Computed values

At the CCSD(T)//ωB97X-D3(BJ) level, the gas-phase dissociative ionization e⁻ + RhOCl → RhO + Cl⁺ + 2 e⁻ (remark: not checked against measurements; some of this molecule's thresholds have a large triples correction) shows a thermodynamic threshold energy at 0 K of 16.21 eV.
At the PBEsol ΔSCF on r2SCAN geometries level, an O atom (bonded to 1 Si at 1.61 Å and 1 Ru at 1.99 Å with an angle of 121°; 2.0 Å into the amorphous SiO2 from the electrode's outer plane) in a stack of amorphous SiO2 between Ru(0001) electrodes with 1.1 more O per nm² (remark: atoms' shifts narrowly missed their lab check; one small model of the interface; the shift's zero is unsure by a few tenths of an eV) shows an O 1s core-electron binding energy shift (ΔCEBE), zeroed at the mean for amorphous SiO2 lying 3 to 5.5 Å from the metal of -2.46 eV, an O 1s ΔBE (initial state only, vs. the a-SiO2 average taken 3–5.5 Å from the metal) of -0.60 eV and a ΔBE(O 1s) from final-state screening (vs. a-SiO2 average at 3–5.5 Å from the metal) of -1.86 eV.